DFT results

We ran RPBE//rev-vdW-DF2 on the reaction Mo((CH3)3CN)2(N(CH3)2)2* → Mo(CH3C(CH2)(CH3)N)((CH3)3CN)(N(CH3)2)2* + H* on Mo(110) precovered with 3.4 N(CH3)2 per nm² (periodic surface cell of 1.75 square nanometres) (remark: the layer rearranges into a higher form than its reference, and a lower one may exist; the reactant is unbound in this method, so this means little) and found that its forward barrier Ea,fwd, referenced to the adsorbed reactant is 5.37 eV.